{"compound": "amorphous HfO2 with 6.7 OH per nm²", "system": "reaction [C5H7O2]* + MoCl5 → Cl* + [C5H7O2]MoCl4* at a full inhibitor layer of acetylacetone (enol) (bound by Hacac + OH* → C5H7O2* + H2O; 3.3 per nm²), 1.19 nm² cell, gas at 10 Pa", "method": "transition-state theory on r2SCAN+rVV10", "remark": "not checked against measurements; an electron may have moved between the precursor and the surface; one patch of a glass that a learned potential made; the adsorbed precursor is ionized, so this holds only at about one per cell; the product can fall back, so it assumes a further step that takes 1 s; with estimated vibrations", "log10 of the net rate per site in s⁻¹, ignoring competing reactions (250 °C)": -13.7, "log10 of the net rate per site in s⁻¹, ignoring competing reactions (400 °C)": -13.8, "log10 of the net rate per site in s⁻¹, ignoring competing reactions (550 °C)": -13.8}
{"compound": "a-SiO2 with a surface OH coverage of 4.1 per nm²", "system": "TiI4 adsorbed on a full inhibitor layer of (dimethylamino)trimethylsilane (bound by SiMe3(NMe2) + H* → SiC3H9* + C2H7N; 2.8 per nm²), 1.45 nm² cell, gas at 10 Pa", "method": "transition-state theory on r2SCAN+rVV10", "remark": "not checked against measurements; one patch of a glass that a learned potential made; the slab has a lower form; with estimated vibrations", "log10 of the equilibrium fractional coverage by the intact molecule, ignoring reactions (400 °C)": -11.0}